DFT results

Crystal & Symmetry & Case & Functional & Single-axis r.m.s. vibration amplitude of potassium at 298 K calculated with the PBEsol functional [Å] \\
\hline
hexagonal KZnAs & P6$_3$/mmc, hexagonal & element: K & PBEsol, harmonic & 0.141 \\
monoclinic KTaS$_3$ & Cc, monoclinic & element: K & PBEsol, harmonic & 0.212 \\
KCdP & P63/mmc & element: K & PBEsol, harmonic & 0.149 \\